| crystal | system | method | remark | NQCC C_Q for ¹⁷O [MHz] |
|---|---|---|---|---|
| InGaZnO₄ in a low-density amorphous state at 4.75 g/cm³ | O atom (bonded to 2 Ga and 1 Zn at 1.87 to 1.99 Å), pristine, quenched model 7 | LAK on r2SCAN geometries | such values missed their lab check; a learned potential made the glass | 4.42 |